Simulation summary

At the ωB97M-V//ωB97X-D3(BJ) level, gaseous Ti(allyl)Cl3 (name: (allyl)trichlorotitanium) shows a C 2p character of the orbital vacated on vertical ionization of 56 %, a Ti 3d character of the orbital vacated on vertical ionization of 21 %, a Cl 3p character of the orbital vacated on vertical ionization of 19 % and a √⟨r²⟩ of the orbital emptied upon vertical ionization of 2.0 Å. At the transition-state theory on rev-vdW-DF2//r2SCAN+rVV10 level, the reaction [C7H5O]* + Mo(CO)6 → [C7H5O]Mo(CO)5* + CO at a full inhibitor layer of benzaldehyde (bound by benzaldehyde → C7H5O* + ½ H2; 2.0 per nm²) on bare W(110) (1.48 nm² cell, gas at 10 Pa) (remark: not checked against measurements; with estimated vibrations) shows a log10 of the net rate per site in s⁻¹ at 150 °C, ignoring competing reactions of -14.0, a log10 of the net rate per site in s⁻¹ at 250 °C, ignoring competing reactions of -11.9 and a log10 of the net rate per site in s⁻¹ at 350 °C, ignoring competing reactions of -10.3. According to r2SCAN, P substituting for N (P(N)) in w-aluminium nitride (charge 0) (remark: such values missed their lab check, which had only other elements) has an initial-state ΔEB(Al 2p) w.r.t. perfect crystal (avg. of 3 atoms at r = 2.2 Å from defect center, lower-valued of 2 site types at this r) of -0.27 eV, an initial-state ΔEB(Al 2p) w.r.t. perfect crystal (one atom at r = 2.2 Å from defect center, higher-valued of 2 site types at this r) of -0.12 eV and an initial-state Al 2p BE shift vs. pristine bulk (one atom, 3.1 Å from defect center) of 0.30 eV. At the LAK on r2SCAN geometries level, an H atom (neighbours In at 1.69 Å (which has 3 O); nearest O at 2.50 and 2.67 Å) at an O vacancy holding one H (charge -1; as H on metal; the missing O was bonded to 2 In and 1 Zn; nearest metals Zn at 1.7 Å, In at 1.7 Å, In at 2.3 Å, Zn at 3.2 Å and In at 3.3 Å) in amorphous InGaZnO4 with a low mass density of 5.53 g cm⁻³ (remark: such values missed their lab check, which had only other elements; a learned potential made the glass; metals trap two of the electrons, and in HSE06 such forms are almost never as stable as charge +1) shows a ²H QCC (C_Q) of 0.072 MHz and an asymmetry parameter η of the electric field gradient tensor of 0.04. At the r2SCAN ΔSCF on r2SCAN+rVV10 geometries level, a Cl atom (bonded to Al and 2 Ni of the surface) of reacted Si2Cl6 (split into Cl5Si2 (on Ni) and Cl (on Al and Ni)) on pristine NiAl (110) facet (coverage 1.08 per nm²) (remark: its lab check passed, but had no case like this; other products may be lower) shows a Cl 2p3/2 core-level binding energy (CLBE, Fermi-level reference, aligned to one measured peak) of 198.92 eV. According to r2SCAN+rVV10, the reaction Cl* + H* → HCl(g) (recombinative desorption) at two neighbouring rebonded atoms at a step's foot (Ge-Cl and Ge-H) on otherwise H-covered Si(001)-(2×1) with SB steps (rebonded) (4.73 nm² cell) (remark: not checked against measurements) has a ΔE_rxn (separated products) of 2.38 eV. According to RPBE on rescaled rev-vdW-DF2 geometries, W in place of one N atom in the top plane of the N-terminated ε-TaN(10-11) surface (W relaxes off the site) (remark: the same calculation in rev-vdW-DF2 missed its lab check on pure metals; reference state: metastable, as a structure with a displaced host atom lies over 1 eV lower) has an energy of segregation from the corresponding site 4.8 Å deep to this site (negative if favorable) of -4.89 eV. At the binary-encounter-Bethe (BEB) theory on Hartree-Fock orbitals with an ωB97M-V threshold level, gaseous Bi(OH)3 (name: trihydroxobismuth) (remark: not checked against measurements) shows an electron-impact ionization rate constant (Maxwellian EEDF, Te = 2 eV) of 1.2e-16 m³/s, an electron-impact ionization rate constant (Maxwellian EEDF, Te = 3 eV) of 1.2e-15 m³/s, an electron-impact ionization rate constant (Maxwellian EEDF, Te = 5 eV) of 9e-15 m³/s and an electron-impact ionization rate constant (Maxwellian EEDF, Te = 10 eV) of 5.3e-14 m³/s. According to ωB97M-V//ωB97X-D3(BJ), the gas-phase ion-pair formation e⁻ + InMe2(Me-amd) → InMe(Me-amd)⁺ + CH3⁻ + e⁻ (Me-amd: N,N'-dimethylacetamidinato) (remark: not checked against measurements) has a thermochemical onset at 0 K of 8.15 eV. According to ωB97X-D3(BJ), the reactant complex of the gas-phase reaction HfCpCl3 + SiF(OSiH3)3 → HfCl3F + Si(OSiH3)3(cyclo[CHCHCHCHCH]) (singlet; second reactant: a molecular model of a fluoride; surface modeled: silica) has a r_Hf–C (bond cleaved in the reaction) of 2.47 Å, a Mayer bond order of the Hf–C bond broken in the reaction of 1.87, a r_Si–F (bond cleaved in the reaction) of 1.60 Å, a Mayer bond order of the Si–F bond broken in the reaction of 1.10, a Hf–F separation for the bond created by the reaction of 3.43 Å and a Mayer bond order of the new Hf–F bond made by the reaction of 0.03. According to binary-encounter-Bethe (BEB) theory on Hartree-Fock orbitals with an ωB97M-V threshold, gaseous Ni(NH2)2 (name: diamidonickel) (remark: not checked against measurements; its ionization threshold is unsure; Hartree-Fock's electronic state may differ from DFT's) has a σ_ion (total, electron impact, 70 eV) of 8.10 Å², a σ_ion (total, electron impact, 100 eV) of 8.14 Å², a σ_ion (total, electron impact, 200 eV) of 6.95 Å², a σ_ion (total, electron impact, 500 eV) of 4.45 Å² and a σ_ion (total, electron impact, 1000 eV) of 2.82 Å². At the detailed balance with unit sticking on rev-vdW-DF2 level, H2O adsorbate on Al3Ti(110), Al-terminated (remark: this method missed its lab check on binding energies) shows a common logarithm of the desorption rate coefficient k_des in s⁻¹ at 200 °C of 10.2, a common logarithm of the desorption rate coefficient k_des in s⁻¹ at 300 °C of 11.0 and a common logarithm of the desorption rate coefficient k_des in s⁻¹ at 400 °C of 11.5. At the harmonic transition-state theory on r2SCAN+rVV10//rev-vdW-DF2 level, BI* → B* + I* on Cu(111) (remark: the same calculation in rev-vdW-DF2 missed its lab check on barriers) shows a log10(k1/s⁻¹), forward step, T = 200 °C of 6.9, a log10(k1/s⁻¹), forward step, T = 300 °C of 7.8, a log10(k1/s⁻¹), forward step, T = 400 °C of 8.5 and a log10 of the site-normalized backward rate constant in s⁻¹ at unit coverages, 300 °C of 8.1. At the LC-ωPBE-D3(BJ)/SMD//B3LYP-D4 level, the wet-etch step in which aqueous HF2⁻ breaks the Ge-Si bond of Ge(OSiH3)(SiH3)2-SiH3 (cluster model for SiGe with native oxide on top) (3 further explicit waters, etchant at 1 mol/L, associative path) (remark: this method missed its lab check; the change with temperature is unreliable; ωB97M-V's barriers for Ge and SiGe are far above those from measured etch rates) shows a log10 of the per-bond transition state theory rate in s⁻¹ at 80 °C in 1 M etchant of -13.1. According to LDA on r2SCAN+rVV10 geometries, a polar o-phase (Pca21) ZrO2 (011) film with 8 layers of metal ions and vacuum on both sides (polar axis c, bare, faces named by its polarization as cut) (remark: not checked against measurements) has an energy of the parent bulk crystal relative to the bulk monoclinic (P21/c) phase of 40.1 meV per cation. At the PBEsol level, Y-substituted polar orthorhombic ZrO2 with Y on 6.25% of cation sites and 1.56% of the O sites vacant to compensate it ((001) film at +3% biaxial strain, one quasi-random Zr30Y2O63 cell, uniform polarization reversal through the tetragonal structure) (remark: not checked against measurements; the tetragonal structure is no minimum here, so the path may pass by others) shows a ΔE between final and initial polarization states, E_final − E_initial, with dopants kept on their original sites of 10.7 meV per formula unit and a Ps = ΔP/2 along the c axis of 37.4 μC/cm2. At the r2SCAN with a full core hole level, an O atom (neighbours Ga at 1.85 Å (which has 4 O), Zn at 1.95 Å (4 O), In at 2.09 Å (4 O); 3.35 Å from the defect) at an O vacancy (charge 0; the missing O was bonded to 1 In, 2 Ga and 1 Zn; nearest metals Ga at 1.6 Å, In at 1.6 Å, Zn at 1.9 Å, Ga at 3.2 Å and Ga at 3.2 Å) in amorphous indium gallium zinc oxide with an atomic ratio of In:Ga:Zn = 1:2:1 (remark: such values missed their lab check; a learned potential made the glass; includes a lasting rearrangement of the glass) shows an O K-edge absorption onset shift relative to the same atom without the defect of -0.15 eV and a ΔE_centroid (O K-edge XAS, relative to the same atom without the defect) of 0.16 eV. At the transition-state theory on rev-vdW-DF2//r2SCAN+rVV10 level, the reaction O-InMe2* + NH3 → O-InMe(NH2)* + CH4 (co-reactant's ligand exchange; following O-H* + InMe3 → O-InMe2* + CH4; the grafted In is bonded to one O and one OH of the surface) on low-cristobalite SiO2(101) with 4.9 single silanol groups per square nanometre (1.63 nm² cell) (remark: r2SCAN+rVV10 missed its lab check on barriers) shows a log10 of the rate constant in s⁻¹ from the adsorbed state at 300 °C of 2.9 and a log10 of the rate constant in s⁻¹ from the adsorbed state at 400 °C of 4.2. According to harmonic transition-state theory on rev-vdW-DF2, the bond scission of adsorbed SiICH3 that gives CH3* and SiI* on the Si-terminated (110) surface of Mo3Si (remark: this method missed its lab check on barriers) has a log10(k1/s⁻¹), forward step, T = 200 °C of -1.7, a log10(k1/s⁻¹), forward step, T = 300 °C of 0.8, a log10(k1/s⁻¹), forward step, T = 400 °C of 2.6 and a log10 of the site-normalized backward rate constant in s⁻¹ at unit coverages, 300 °C of 3.6. At the rev-vdW-DF2 level, interstitial C in the subsurface of Ni/Si-terminated NiSi(111) (axes b < a < c, 1.3 C atoms/nm², most stable site 2.15 to 4.3 Å deep) shows a h_C above the clean-surface top atomic plane of -2.82 Å, a nearest-neighbor C–Si distance of 1.85 Å, a nearest-neighbor C–Ni distance of 1.96 Å and a Bader charge on C of -1.93 e. At the scalar-relativistic r2SCAN level, the H–N pair (neutral atoms, isolated) (lowest electronic state found) shows an energy difference ΔE between the second-lowest and lowest electronic configurations found at a separation of 0.05 Å of 0.56 eV. According to optB88-vdW//rev-vdW-DF2, the bond-breaking step that turns adsorbed AlHCl2 into adsorbed AlHCl plus chlorine adatom on Al/Ir-terminated IrAl(110) (remark: the same calculation in rev-vdW-DF2 missed its lab check) has an energy of the activated complex relative to the reactant in the gas phase of -2.58 eV. According to HSE06, a B–H defect pair (B(Ga)–H(i)) in ZB gallium monoarsenide (in its lowest form at each charge) has a minimum principal component of the elastic dipole tensor for q = 0 (positive = expansive) of -7.1 eV, a second-largest principal component of the elastic dipole tensor for charge state 0 (positive if the defect expands the lattice) of -7.1 eV and a highest principal component of the elastic dipole tensor, P_max (charge state 0, positive for expansion of the host) of 4.9 eV. According to r2SCAN, Ru at an Ti site in a-Ti42Si8N50 (mean over sites) (remark: a learned potential made the glass) has a Bader charge of Ru of 0.32 e, an atomic volume of Ru from Bader analysis of 15.8 Å^3, a Ru magmom of 0.0 μB and a separation of the ruthenium atom from its closest neighbor of 2.04 Å. According to RPBE at r2SCAN's lattice, Te on Si's site next to interstitial F in diamond cubic Si in Fd-3m (charge +1, C3v symmetry, local vibrational mode: the only one, mainly a stretch of Si-F) has a harmonic vibrational frequency (64-site supercell, single k-point) of 549 cm^-1. According to optB88-vdW//rev-vdW-DF2, NH3(ads) on Cl-precovered Mo(110) with an Cl areal density of 8.9 × 10^14 cm⁻² (1.12 nm² cell) (remark: the same calculation in rev-vdW-DF2 missed its lab check on clean surfaces; the layer rearranges into a higher form than its reference, and a lower one may exist) has an adsorption energy ΔE_ads (exothermic negative) of -0.44 eV and a ΔE_ads relative to the clean surface (positive = weaker adsorption) of 0.68 eV. At the HSE06 on r2SCAN geometries level, a Zn atom (bonded to 5 O; 3.04 Å from the defect) at interstitial H (charge +1; as a hydroxyl; nearest metals Zn at 2.5 Å, In at 2.7 Å, In at 2.7 Å, In at 2.7 Å and Zn at 2.9 Å) in amorphous indium gallium zinc oxide with an atomic ratio of In:Ga:Zn = 2:1:3 (remark: such values missed their lab check; a learned potential made the glass; includes a lasting rearrangement of the glass) shows a ⁶⁷Zn quadrupole coupling constant (C_Q) of 19.1 MHz. At the optB88-vdW//rev-vdW-DF2 level, AlH* → Al* + H* on Ir(111) (remark: this method puts whole depositions too far uphill) shows a ΔEr (each adsorbed species calculated separately) of 0.03 eV. At the rev-vdW-DF2//r2SCAN+rVV10 level, the reaction BuNH2* → BuNH2 at a full inhibitor layer of butylamine (bound by BuNH2 + OH* → C4H10N* + H2O; 3.6 per nm²) on a-Al2O3 (7.2 OH/nm²) (1.11 nm² cell) (remark: r2SCAN+rVV10 missed its lab check on layers' densities and losses; one patch of a glass that a learned potential made; other bonds change too; the slab has a lower form) shows a ΔE_rxn to the separated products of 0.90 eV. At the r2SCAN level, an O vacancy in a stack of monoclinic HfO2(001) between TiN(111) electrodes (4.7 Å from the electrode's outer plane at interface 2, in the monoclinic HfO2, at a site bonded to 3 Hf, 6.3×10¹³ per cm²) (remark: one site in one model; not checked against measurements) shows a ΔEf at the gate-electrode Fermi level, O2 molecules as reference of 6.54 eV, an electrode scavenging energy for this O, substituting an interior N that is pushed to or towards the interface, negative if favorable of 6.46 eV, a scavenging energy for moving this site's O into an existing N vacancy in the electrode (negative = favourable) of 1.70 eV and an energy to move O from this site to the nearer interface (negative if favorable) of 0.84 eV. At the rev-vdW-DF2//r2SCAN+rVV10 level, the reaction [C4H10N]H* + Ru(EtCp)2 → [C4H10N]Ru(EtCp)* + EtCpH (Ru(EtCp)2 = bis(ethylcyclopentadienyl)ruthenium) at a full inhibitor layer of butylamine (bound by BuNH2 → C4H11N*; 1.7 per nm²) on amorphous Si3N4 with 4.3 NH2 and 4.3 NH per nm² (1.16 nm² cell) (remark: not checked against measurements; a spectator ligand has slipped on or left its metal; an unconfirmed saddle; its edge-sharing tetrahedra may be unusually reactive; one patch of a glass that a learned potential made; other bonds change too; the slab has a lower form) shows a ΔE‡ relative to the separated reactants of 2.39 eV and an activation energy Ea referenced to the adsorbed state of 3.36 eV. At the RPBE//rev-vdW-DF2 level, NH2N(ads) → NH2(ads) + N(ads) on the Ru(10-11) surface shows a forward barrier Ea,fwd, referenced to the adsorbed reactant of 0.59 eV.